DFT results

## (100)-oriented Ag2S surface (Cmcm, no. 63), 4.6 Å film
PBEsol results
mean distance to the nearest neighbour: 2.355 Å
distance between the film's outermost nuclei: 3.818 Å
shortest distance between two atoms: 2.342 Å